{"formula": "Bi4Ca2MnZr", "sg": "P-4m2", "xc": "PET-OMat-S (machine-learned potential)", "E_form [eV/atom]": -0.35}
{"formula": "HfTe2", "sg": "P-3m1", "xc": "PBE+D3(BJ)", "E_form [eV/atom]": -0.82}